## rhombohedral BaS₂O₆ in R3, #146, lattice parameters set to CaS₂O₆ values
r2SCAN+D3(BJ) results
remark: without LO-TO splitting
top zone-centre optical mode: 1247 cm⁻¹

## orthorhombic MgNi₅ in Cmmm, #65
r2SCAN results
remark: without LO-TO splitting
top zone-centre optical mode: 359 cm⁻¹

## Zr2MoPd in P4/mmm
r2SCAN results
remark: without LO-TO splitting
top zone-centre optical mode: 231 cm⁻¹

## tetragonal MgNi₂Al in P4/mmm, #123, [110] axis strained uniaxially by +1.5%
PBEsol results
remark: without LO-TO splitting
top zone-centre optical mode: 330 cm⁻¹

## rhombohedral SrCa₃Pb₆Ga₂ in R3m, #160, lattice parameters set to SrCa₃Mg₆Ga₂ values
r2SCAN results
remark: without LO-TO splitting
top zone-centre optical mode: 171 cm⁻¹

## rhombohedral AlGaN₂ in R3m, #160, biaxial ε∥ = +1.6%, (0001) plane
PBEsol results
remark: without LO-TO splitting
top zone-centre optical mode: 763 cm⁻¹

## KHCl2 in R-3m
LDA results
remark: without LO-TO splitting
top zone-centre optical mode: 1065 cm⁻¹

## LaAgMgAl4 in P4/mmm, on the lattice of LaAgMgIn4
PET-OMAD-S (machine-learned potential) results
remark: without LO-TO splitting
top zone-centre optical mode: 223 cm⁻¹